First-principles data

Crystal	Symmetry	Case	Theory	Result	measured
RhVS4	Pnma	-	r2SCAN+rVV10	volume per atom 16.9 A^3/atom	-
KBa3Sr4Ta2V6O24	R-3m	double counting: following, bands: r2scan, kelvin: 600	r2SCAN+DMFT at 600 K	share of the density of states projected onto magnetic ions at the poorer gap edge in dynamical mean-field theory (0 if there is no gap or a wide band sets it) 0.00 %	-
La3YO6	R-3	-	hybrid DFT (HSE06)	computed smallest direct gap 5.38 eV; computed Eg (with SOC) 5.37 eV	-
In2SbTe5	P-3m1	-	r2SCAN+rVV10	calculated density 5.96 g/cm3; signed distance to the hull of all other phases (positive above) 40 meV atom⁻¹; atomisation energy per atom 2.84 eV atom⁻¹	-
Al4GeC2	Pnma	-	DFT (r2SCAN)	magnetic moment per atom 0.00 μB per atom	-
NiIn2GeO6	R3	-	r2SCAN+U	computed Eg 1.64 eV	-
Bi2FeTe5	P21/c	-	r2SCAN+rVV10	E_form -0.16 eV atom⁻¹	-
Cr2SeSI2	P21/m	(001) surface	r2SCAN+rVV10	ionization energy 5.82 eV	-
BaWF8	P21/c	-	DFT (r2SCAN)	E_form -3.30 eV atom⁻¹	-
crednerite (CuMnO2)	-	-	r2SCAN+U+rVV10	calculated density 5.46 g/cm3	density 5.49 g/cm³ (crednerite, calculated from cell)
TeO2	P21/c	(001) surface	r2SCAN+D4	E_surf 0.30 J m-2	-
YMo2N5	P-1	-	DFT (r2SCAN)	calculated density 6.32 g/cm3; signed distance to the hull of all other phases (positive above) 80 meV atom⁻¹; atomisation energy per atom 5.70 eV atom⁻¹; density of states at the Fermi level 0.22 per eV per atom	-